Calculated properties

Mo (Im3̄m), F-O complex (off-center substitutional F at the Mo site, interstitial O), supercell of 108 sites, d(F–O) = 2.43 Å, no host neighbors in common, CN(F–Mo) = 5, CN(O–Mo) = 5 / r2SCAN / shortest O-Mo distance 2.03 Å